Simulation summary

B3LYP-D4/C-PCM predicts that the first transition state in the aqueous cleavage of the Si-Si bond of Si(SiH3)(PH2)(OH)-SiH3 (a cluster model of silicon with phosphorus) by F⁻ (3 further explicit waters, etchant at 1 mol/L, associative path; at this point: Si-F forms) has a Si–Si_LG distance (LG: leaving group) of 2.347 Å, a magnitude of the imaginary frequency ν‡ of 90 cm^-1, an internuclear distance of the nascent Si–F bond of 2.221 Å and a ∠(incoming group···central atom–leaving group) of 76 degrees.
B3LYP-D4/C-PCM predicts that the second transition state in the aqueous cleavage of the Si-Si bond of Si(SiH3)F2-SiH3 (a cluster model of silicon) by HF (4 further explicit waters, etchant at 1 mol/L, associative path; at this point: Si-Si breaks and 2 H transfers) has a Si–Si_LG distance (LG: leaving group) of 3.736 Å and a magnitude of the imaginary frequency ν‡ of 613 cm^-1.
B3LYP-D4/C-PCM predicts that aqueous SiH2(OH)-SiH2BH3⁻ (bond at the dash intact, prior to any attack) (remark: continuum solvation is poor at so high a charge) has a Si–Si_LG distance (LG: leaving group) of 2.347 Å.
B3LYP-D4/C-PCM predicts that the intermediate in the aqueous oxidation of the Si-Si bond of SiH2(OH)-SiH2F (a cluster model of silicon) by HO2⁻ (3 further explicit waters, etchant at 1 mol/L, multistep oxidation; at this point: with the bond whole) has a Si–Si_LG distance (LG: leaving group) of 2.366 Å.
B3LYP-D4/C-PCM predicts that the first transition state in the aqueous cleavage of the Si-Si bond of Si(SiH3)(OH)2-SiH3 (a cluster model of silicon) by two HF (3 further explicit waters, etchant at 1 mol/L, its parts already together, associative path; at this point: Si-F forms and 3 H transfers) has a Si–Si_LG distance (LG: leaving group) of 2.349 Å, a magnitude of the imaginary frequency ν‡ of 80 cm^-1, an internuclear distance of the nascent Si–F bond of 2.191 Å and a ∠(incoming group···central atom–leaving group) of 79 degrees.
B3LYP-D4/C-PCM predicts that the second transition state in the aqueous oxidation of the Si-Si bond of SiF3-SiH3 (a cluster model of silicon) by peracetic acid (3 further explicit waters, etchant at 1 mol/L, multistep oxidation; at this point: Si-O forms, Si-Si breaks, O-O breaks and H transfer) has a Si–Si_LG distance (LG: leaving group) of 2.431 Å and a magnitude of the imaginary frequency ν‡ of 467 cm^-1.
B3LYP-D4/C-PCM predicts that the second transition state in the aqueous cleavage of the Si-Si bond of Si(OH)-Si across the dimer of a nine-atom cage cut from Si(100) and capped with H (a cluster model of silicon) by HF (3 further explicit waters, etchant at 1 mol/L, associative path; at this point: Si-Si breaks) has a Si–Si_LG distance (LG: leaving group) of 3.344 Å and a magnitude of the imaginary frequency ν‡ of 63 cm^-1.
B3LYP-D4/C-PCM predicts that the second transition state in the aqueous cleavage of the Si-Si bond of Si(SiH3)(OH)2-SiH3 (a cluster model of silicon) by two HF (3 further explicit waters, etchant at 1 mol/L, its parts already together, associative path; at this point: Si-Si breaks and 3 H transfers) has a Si–Si_LG distance (LG: leaving group) of 3.525 Å and a magnitude of the imaginary frequency ν‡ of 47 cm^-1.
B3LYP-D4/C-PCM predicts that the first transition state in the aqueous oxidation of the Si-Si bond of Si(GeH3)2(OH)-SiH3 (a cluster model of SiGe) by HO2⁻ (3 further explicit waters, etchant at 1 mol/L, multistep oxidation; at this point: Si-O forms) has a Si–Si_LG distance (LG: leaving group) of 2.344 Å, a magnitude of the imaginary frequency ν‡ of 88 cm^-1, an internuclear distance of the nascent Si–O bond of 2.357 Å and a ∠(incoming group···central atom–leaving group) of 78 degrees.
B3LYP-D4/C-PCM gives the fourth transition state in the aqueous cleavage of the Si-Si bond of SiH2(OH)-Si(OH)3 (a cluster model of silicon) by HF2⁻ (3 further explicit waters, etchant at 1 mol/L, associative path; at this point: H transfer) a Si–Si_LG distance (LG: leaving group) of 5.103 Å and a magnitude of the imaginary frequency ν‡ of 515 cm^-1.
B3LYP-D4/C-PCM predicts that the third transition state in the aqueous cleavage of the Si-Si bond of SiH2(OH)-Si(OH)3 (a cluster model of silicon) by water (3 further explicit waters, in pure water, associative path; at this point: 3 H transfers) has a Si–Si_LG distance (LG: leaving group) of 3.815 Å and a magnitude of the imaginary frequency ν‡ of 942 cm^-1.
B3LYP-D4/C-PCM predicts that the first transition state in the aqueous oxidation of the Si-Si bond of SiHF2-SiH3 (a cluster model of silicon) by H2O2 (3 further explicit waters, etchant at 1 mol/L, multistep oxidation; at this point: Si-O forms and H transfer) has a Si–Si_LG distance (LG: leaving group) of 2.357 Å, a magnitude of the imaginary frequency ν‡ of 383 cm^-1, an internuclear distance of the nascent Si–O bond of 1.983 Å and a ∠(incoming group···central atom–leaving group) of 86 degrees.
B3LYP-D4/C-PCM predicts that the second transition state in the aqueous oxidation of the Si-Si bond of Si(OSiH3)(SiH3)2-SiH3 (a cluster model of silicon under its native oxide) by peracetic acid (3 further explicit waters, etchant at 1 mol/L, multistep oxidation; at this point: Si-O forms, Si-Si breaks, O-O breaks and H transfer) has a Si–Si_LG distance (LG: leaving group) of 2.423 Å and a magnitude of the imaginary frequency ν‡ of 426 cm^-1.
B3LYP-D4/C-PCM gives the second transition state in the aqueous cleavage of the Si-Si bond of Si(SiH3)F2-SiH3 (a cluster model of silicon) by NH3 (3 further explicit waters, etchant at 1 mol/L, associative path; at this point: Si-Si breaks) a Si–Si_LG distance (LG: leaving group) of 3.215 Å and a magnitude of the imaginary frequency ν‡ of 115 cm^-1.
B3LYP-D4/C-PCM gives the first intermediate in the aqueous cleavage of the Si-Si bond of Si(SiH3)2(OH)-SiH3 (a cluster model of silicon) by HF2⁻ (3 further explicit waters, etchant at 1 mol/L, associative path; at this point: adduct) a Si–Si_LG distance (LG: leaving group) of 2.339 Å, a Si-F bond length (entering group) of 2.145 Å and a bond angle between the newly attached and departing groups of 80 degrees.
B3LYP-D4/C-PCM gives the second transition state in the aqueous oxidation of the Si-Si bond of SiH2F-SiH3 (a cluster model of silicon) by peracetic acid (3 further explicit waters, etchant at 1 mol/L, multistep oxidation; at this point: Si-O forms, Si-Si breaks, O-O breaks and 2 H transfers) a Si–Si_LG distance (LG: leaving group) of 2.450 Å and a magnitude of the imaginary frequency ν‡ of 495 cm^-1.
B3LYP-D4/C-PCM predicts that the fourth transition state in the aqueous cleavage of the Si-Si bond of Si(SiH3)F2-SiH3 (a cluster model of silicon) by HF2⁻ with NH4⁺ (3 further explicit waters, etchant at 1 mol/L, its parts already together, associative path; at this point: 2 H transfers) has a Si–Si_LG distance (LG: leaving group) of 5.128 Å and a magnitude of the imaginary frequency ν‡ of 414 cm^-1.
B3LYP-D4/C-PCM gives the second transition state in the aqueous oxidation of the Si-Si bond of Si(BH3⁻)(SiH3)(OH)-SiH3 (a cluster model of silicon with boron) by HO2⁻ (3 further explicit waters, etchant at 1 mol/L, multistep oxidation; at this point: Si-O forms, Si-Si breaks and O-O breaks) (remark: continuum solvation is poor at so high a charge) a Si–Si_LG distance (LG: leaving group) of 2.424 Å, a magnitude of the imaginary frequency ν‡ of 500 cm^-1, an internuclear distance of the nascent Si–O bond of 2.744 Å and a ∠(incoming group···central atom–leaving group) of 40 degrees.
B3LYP-D4/C-PCM predicts that the transition state in the aqueous cleavage of the Si-Si bond of SiH2(SiH3)-SiH3 (a cluster model of silicon) by HF (no further explicit waters, etchant at 1 mol/L, direct path with no adduct; at this point: Si-F forms, Si-Si breaks and H transfer) has a Si–Si_LG distance (LG: leaving group) of 2.625 Å, a magnitude of the imaginary frequency ν‡ of 956 cm^-1, an internuclear distance of the nascent Si–F bond of 2.448 Å and a ∠(incoming group···central atom–leaving group) of 74 degrees.
B3LYP-D4/C-PCM gives the second transition state in the aqueous cleavage of the Si-Si bond of Si(OH)3-SiH3 (a cluster model of silicon) by water (1 further explicit water, in pure water, associative path; at this point: Si-Si breaks and H transfer) a Si–Si_LG distance (LG: leaving group) of 3.296 Å and a magnitude of the imaginary frequency ν‡ of 132 cm^-1.
B3LYP-D4/C-PCM predicts that the first intermediate in the aqueous cleavage of the Si-Si bond of SiH2F-SiH3 (a cluster model of silicon) by water (3 further explicit waters, in pure water, associative path; at this point: adduct) has a Si–Si_LG distance (LG: leaving group) of 2.358 Å, a Si-O bond length (entering group) of 1.869 Å and a bond angle between the newly attached and departing groups of 92 degrees.
B3LYP-D4/C-PCM predicts that the third transition state in the aqueous cleavage of the Si-Si bond of Si(SiH3)(CH3)(OH)-SiH3 (a cluster model of silicon with carbon) by OH⁻ (3 further explicit waters, etchant at 1 mol/L, associative path; at this point: H transfer) has a Si–Si_LG distance (LG: leaving group) of 4.004 Å and a magnitude of the imaginary frequency ν‡ of 1105 cm^-1.
B3LYP-D4/C-PCM predicts that the second intermediate in the aqueous cleavage of the Si-Si bond of SiH(GeH3)2-SiH3 (a cluster model of SiGe) by HF2⁻ (3 further explicit waters, etchant at 1 mol/L, associative path; at this point: with the bond broken and a new group on the center) has a Si–Si_LG distance (LG: leaving group) of 3.540 Å, a Si-F bond length (entering group) of 1.678 Å and a bond angle between the newly attached and departing groups of 158 degrees.
B3LYP-D4/C-PCM gives the intermediate in the aqueous oxidation of the Si-Si bond of Si(OSiH3)(SiH3)(OH)-SiH3 (a cluster model of silicon with oxygen) by H2O2 (3 further explicit waters, etchant at 1 mol/L, multistep oxidation; at this point: adduct) a Si–Si_LG distance (LG: leaving group) of 2.352 Å.
ωB97X-D3(BJ) predicts that the gas-phase addition of Si$_2$H$_6$ to MoO$_2$I$_2$ to form MoO(SiH$_3$O)(SiH$_3$)I$_2$ has an interatomic distance across the former Si–Si bond in the product of 4.76 Å, a residual Mayer bond order of the cleaved Si-Si bond in the product of 0.00, a d(Mo–Si) of the new bond in the product of 2.59 Å, a Mayer bond order of the product's new molybdenum–silicon bond of 0.85, a d(Si–O) of the new bond in the product of 1.67 Å and a Mayer bond order of the product's new silicon–oxygen bond of 0.96.
B3LYP-D4/C-PCM gives the first intermediate in the aqueous oxidation of the Si-Si bond of SiH2(OH)-Si(GeH3)3 (a cluster model of SiGe) by H2O2 (3 further explicit waters, etchant at 1 mol/L, multistep oxidation; at this point: adduct) a Si–Si_LG distance (LG: leaving group) of 2.380 Å.
ωB97X-D3(BJ) gives gaseous Si2Cl6 (name: hexachlorodisilane (HCDS)) a distance between the Si atoms of 2.306 Å, a silicon–chlorine distance (centre to ligand) of 2.028 Å, a Cl-Si-Cl angle (at the central atom) of 110 degrees and a Cl-Si-Si angle (at the central atom) of 109 degrees.
B3LYP-D4/C-PCM gives the second transition state in the aqueous cleavage of the Si-Si bond of Si(OH)3-SiH3 (a cluster model of silicon) by H2F3⁻ (3 further explicit waters, etchant at 1 mol/L, associative path; at this point: Si-Si breaks and 4 H transfers) a Si–Si_LG distance (LG: leaving group) of 3.353 Å and a magnitude of the imaginary frequency ν‡ of 64 cm^-1.
B3LYP-D4/C-PCM predicts that the first transition state in the aqueous cleavage of the Si-Si bond of SiF-Si across the dimer of a nine-atom cage cut from Si(100) and capped with H (a cluster model of silicon) by F⁻ (3 further explicit waters, etchant at 1 mol/L, associative path; at this point: Si-F forms) has a Si–Si_LG distance (LG: leaving group) of 2.370 Å, a magnitude of the imaginary frequency ν‡ of 88 cm^-1, an internuclear distance of the nascent Si–F bond of 2.136 Å and a ∠(incoming group···central atom–leaving group) of 82 degrees.
B3LYP-D4/C-PCM predicts that aqueous Si(OH)3-SiH2BH3⁻ (bond at the dash intact, prior to any attack) (remark: continuum solvation is poor at so high a charge) has a Si–Si_LG distance (LG: leaving group) of 2.339 Å.
B3LYP-D4/C-PCM gives the third transition state in the aqueous cleavage of the Si-Si bond of Si(OSiH3)(SiH3)(OH)-SiH3 (a cluster model of silicon with oxygen) by OH⁻ (3 further explicit waters, etchant at 1 mol/L, associative path; at this point: H transfer) a Si–Si_LG distance (LG: leaving group) of 4.133 Å and a magnitude of the imaginary frequency ν‡ of 1047 cm^-1.
B3LYP-D4/C-PCM gives the first transition state in the aqueous cleavage of the Si-Si bond of SiH(SiH3)2-SiH3 (a cluster model of silicon) by HF with H3O⁺ (3 further explicit waters, etchant at 1 mol/L, its parts already together, associative path; at this point: Si-F forms and 4 H transfers) a Si–Si_LG distance (LG: leaving group) of 2.345 Å, a magnitude of the imaginary frequency ν‡ of 89 cm^-1, an internuclear distance of the nascent Si–F bond of 2.043 Å and a ∠(incoming group···central atom–leaving group) of 82 degrees.